DFT results

r2SCAN+rVV10 run on PbInI5 [P4/n] finished: mean electron mass = 1.04 electron masses
r²SCAN run on zinc blende ZnS [F-43m, #216] finished: mean electron mass = 0.20 electron masses [measured: electron mass 0.3 m_e (zincblende, 298 K)]
r2SCAN+rVV10 run on moissanite-6H (carborundum) finished: mean electron mass = 0.50 electron masses [measured: electron mass 0.69 m_e (6H)]
r²SCAN run on trigonal CaMgZn4As4 [P-3m1, #164] finished: mean electron mass = 0.29 electron masses
PBE run on tetragonal ordered Mg0.5Zn0.5O [I41/amd, #141] finished: mean electron mass = 0.27 electron masses
r2SCAN+rVV10 run on monoclinic Bi2CrS4Cl [C2/m, #12] finished: mean electron mass = 0.98 electron masses
r2SCAN+rVV10 run on TlCuI2 [I-4m2] finished: mean electron mass = 0.51 electron masses
r²SCAN run on NaSrSb [P-62m] finished: mean electron mass = 0.28 electron masses
r²SCAN run on delafossite AuAlO2 [R-3m, #166] finished: mean electron mass = 0.58 electron masses
r²SCAN run on cubic ordered Ba0.5Sr0.5O [Fd-3m, #227] finished: mean electron mass = 0.56 electron masses
r²SCAN run on hexagonal ordered W0.5Mo0.5Se2 [P-6m2, #187] finished: mean electron mass = 0.83 electron masses
r2SCAN+rVV10 run on demicheleite-(I) (BiSI) [Pnma] finished: mean electron mass = 0.41 electron masses
r²SCAN run on tetragonal CaZnAsH [P4/nmm, #129] finished: mean electron mass = 0.27 electron masses
PBE run on orthorhombic indium(II) sulfide [Pnnm, #58] finished: mean electron mass = 0.46 electron masses [measured: electron mass 0.4 m_e (orthorhombic)]
r²SCAN run on tetragonal Zn3SiAs2Se2 [P-4m2, #115] finished: mean electron mass = 0.15 electron masses
r2SCAN+rVV10 run on cubic Li6GeBr8 [Fm-3m, #225] finished: mean electron mass = 0.53 electron masses